Calculated properties

1. O2/GaN(10-10)-(NH2,H) with one NH2 on every top Ga and one H on every top N, non-dissociative adsorption, θ = 1.01 nm⁻²: rev-vdW-DF2//r2SCAN+rVV10 (remark: not checked against measurements) energy of adsorption, negative when adsorption is favorable -0.12 eV
2. Cl/NiSi(111) (Ni/Si termination, I precoverage 5.2 nm⁻²), in-plane cell area 1.16 nm²: rev-vdW-DF2 (remark: the layer rearranges into a higher form than its reference, and a lower one may exist) shortest Cl-Si distance (adsorbate Cl, surface Si) 2.08 angstrom
3. pristine iridium (111) substrate, Cl atom (bonded to W) of intact adsorbed WOCl4, surface coverage 0.98 nm⁻²: r2SCAN ΔSCF on r2SCAN+rVV10 geometries (remark: not checked against measurements; partly dissociated, with a bond stretched by over 18%; at best metastable, as a reacted form is lower; a charge-transfer final state, so the main line may lie higher) Cl 2p3/2 binding energy shift relative to Cl bonded to W in gas-phase WOCl4 (work function of the adsorbate-free surface added) -2.43 eV, electronic relaxation part of the work-function-corrected chlorine 2p3/2 XPS shift vs. Cl attached to W in WOCl4 vapour (Φ of the adsorbate-free surface added) -2.07 eV
4. wurtzite AlN (P63mc), Mg on Al's site next to Y on Al's site, in its lowest form at each charge: HSE06 hybrid DFT (remark: a charge isn't stable at this strain; not checked against measurements) CTL (+1/0) referenced to the valence band edge, +2% in-plane biaxial strain on (001) -0.088 eV
5. amorphous indium gallium zinc oxide with an atomic ratio of In:Ga:Zn = 4:1:1, Ga atom (neighbours O at 1.82, 1.85, 1.88 and 1.90 Å; nearest metal Zn at 2.90 Å; 2.59 Å from the defect) at interstitial H (charge +1; as a hydroxyl; nearest metals Ga at 2.6 Å, In at 2.6 Å, In at 2.8 Å, In at 3.0 Å and In at 3.3 Å): r2SCAN ΔSCF (remark: not checked against measurements; a learned potential made the glass; the structure isn't a minimum in HSE06; includes a lasting rearrangement of the glass; without the cell's charged background, about 0.2 eV higher per unit of positive charge) ΔBE(Ga 2p) relative to the Ga mean in the defect-free film 0.37 eV
6. Nd-doped polar orthorhombic ZrO2 (Pca2₁) with Nd on 6.25% of cation sites and charge-compensating vacancies on 1.56% of O sites, (001)-oriented film, ε = -2% (biaxial), one Zr30Nd2O63 special quasirandom structure, monodomain, x1 along the long cell axis, x3 along P referenced to fluorite: DFT-LDA (remark: not checked against measurements) piezoelectric stress coefficient e33 -1.52 C m⁻², piezoelectric stress coefficient e31 -0.31 C m⁻², piezoelectric stress coefficient e32 -2.02 C m⁻², piezoelectric stress coefficient e15 0.04 C m⁻², piezoelectric stress coefficient e24 0.94 C m⁻²
7. gaseous ZrCl(OEt), name: chloro(ethoxo)zirconium: binary-encounter-Bethe (BEB) theory on Hartree-Fock orbitals with an ωB97M-V threshold (remark: not checked against measurements; its ionization threshold is unsure; a ground state's spin is unsure) ⟨σ_ion v⟩ for Maxwellian electrons at kT_e = 2 eV 1.3e-15 m³/s, ⟨σ_ion v⟩ for Maxwellian electrons at kT_e = 3 eV 6.3e-15 m³/s
8. bixbyite indium sesquioxide, vacancy–Zn defect pair (Va(In)–Zn(In)), 6-fold O-coordinated In site (mean distance 2.18 Å) and 6-fold O-coordinated In site (mean distance 2.19 Å), total magnetic moment 4 μB for q = +2 and 3 μB for q = +1: HSE06 hybrid DFT (remark: the same atoms are lower as another defect; the spin is unsure; from an extrapolated curve; such barriers missed their lab check, and real ones can be far lower) E_b,n (classical, CC diagram, q = +2 before capture) 0.26 eV, electron capture barrier from Marcus theory (initial charge state +2) 0.37 eV
9. titanium disilicide (#70), self-supporting film (orientation (111), thickness 0.87 nm), axes labelled so that a is shortest and c longest, 14-layer slab, both surfaces Si-terminated, cut plane 0.28 Å above the next Si layer, 4.4 O atoms/nm² in an ordered overlayer on the upper surface, T = 300 K, transport along [10-1]: RPBE on rescaled r2SCAN geometries (remark: not checked against measurements; partly reconstructed from the ideal cut) conductance per unit width in the ballistic limit (Fermi energy shifted by -0.2 eV) 4.09 G₀/nm, conductance per unit width in the ballistic limit (Fermi energy shifted by -0.1 eV) 4.02 G₀/nm, conductance per unit width in the ballistic limit (Fermi energy shifted by +0.1 eV) 3.23 G₀/nm, conductance per unit width in the ballistic limit (Fermi energy shifted by +0.2 eV) 3.20 G₀/nm
10. ruthenium monosilicide (#221), substitutional Re impurity at the Si site: r2SCAN meta-GGA Bader charge on Re 0.37 e, local magnetic moment on Re 1.42 Bohr magnetons, defect relaxation volume 6.3 Å^3, nearest Re–Ru separation 2.58 angstrom, nearest Re–Si separation 2.91 angstrom
11. amorphous In-Ga oxide (In:Ga = 1:1), O atom (neighbours Ga at 1.80 Å (which has 4 O), In at 2.05 Å (5 O), In at 2.21 Å (6 O)), defect-free, quenched sample 8, 1 eV broadening, energy scale calibrated to ZnO's measured peak: r2SCAN with a full core hole (remark: such values missed their lab check; a learned potential made the glass) onset energy of the oxygen K-edge NEXAFS spectrum at the 0.25 Mb level 532.04 eV, normalized first moment of the O K-edge XAS spectrum over 528–548 eV 538.72 eV, location of the 1st of 3 maxima in the O K-edge absorption cross-section 533.9 eV, energy position of oxygen K-edge XANES peak 2 of 3 537.8 eV, O K-edge XANES peak position (peak 3 of 3) 540.0 eV
12. CH3 on Ru(10-15) with 1.2 chd nm⁻² preadsorbed, 1.69 nm² cell, chd: 1,3-cyclohexadiene: rev-vdW-DF2 (remark: this method missed its lab check on clean surfaces; the clean surface's cell may differ in width) adsorption energy relative to that on the clean surface (positive = destabilized) 0.17 eV